First-principles data

HSE06 on r²SCAN geometries run on GaAs (space group F-43m, cubic), P_Ga at the Ga core of the 30° Shockley partial dislocation, Burgers vector 1/6⟨112⟩, line along ⟨110⟩, glide plane (111), core structure: glide set, with its core atoms paired along the line, one defect per 16.0 Å of line (remark: the same calculation in r2SCAN missed its lab check in Si) finished: segregation energy to the dislocation for charge state 0, sign chosen so that positive means attraction = 1.44 eV